formula & symmetry & method & result & experiment \\
\hline
Be3Al2Si6O18 & P6/mcc & revPBE+D3 & stiffness matrix element C33 265 GPa; stiffness matrix element C44 59.6 GPa; stiffness matrix element C66 83.3 GPa & C33 = 257 GPa (beryl), C44 = 66.1 GPa (hexagonal, single crystal, 298 K), C66 = 97.25 GPa (beryl) \\
tetragonal bismuth oxyselenide & I4/mmm, no. 139 & RPBE & computed Eg^dir 1.25 eV & - \\